r²SCAN+rVV10 predicts that amorphous Ge28Si24As8Se40 (remark: a learned potential made the glass) has a mean Born effective charge (BEC) on arsenic atoms of -0.93 e, a mean Born effective charge (BEC) on germanium atoms of 1.15 e, a mean Born effective charge (BEC) on selenium atoms of -1.63 e and a mean Born effective charge (BEC) on silicon atoms of 1.74 e. a learned potential predicts that amorphous Si$_{17}$Ga$_{8}$Se$_{75}$ has a volumetric mass density of 3.660 g/cm3, an atomic density (N) of 31.681 atoms/nm³ and an average coordination number Z of 2.527.